DFT results

compound  symmetry  theory  density [g/cm³]  energy above competing phases [meV/atom]  cohesive energy [eV/atom]
RbPaF6  Cmme  DFT (r2SCAN)  4.96  -38  5.42